HSE06 ΔSCF on r²SCAN+rVV10 geometries run on (101) surface of α-cristobalite SiO2 with a single-silanol density of 4.9 nm⁻², C atom (in C4H10GaO3; bonded to 2 H, C and Ga; one of 2 alike) of the adsorbed product of the step O-GaEt2* + O3 → O-GaEt(CH2CH2-OOOH)* (earlier: GaEt3 binds at O-H and loses Et as C2H6), areal coverage of 0.61 per square nanometer (remark: its lab check passed, but had no case like this; the product may have lower forms) finished: core-level C 1s binding energy (from the vacuum level of the adsorbate-free surface, calibrated to one measured line) = 289.44 eV
PBEsol ΔSCF on r²SCAN+rVV10 geometries run on non-crystalline HfO2 carrying 6.7 OH per nm² of surface, C atom (in C2H5Zn; bonded to 2 H, C and Zn) of the adsorbed product of the step O-H* + ZnEt2 → O-ZnEt* + C2H6, areal coverage of 0.84 per square nanometer (remark: its lab check passed, but had no case like this; one small patch, and a learned potential made the glass; the product may have lower forms) finished: core-level C 1s binding energy (from the vacuum level of the adsorbate-free surface, calibrated to one measured line) = 288.45 eV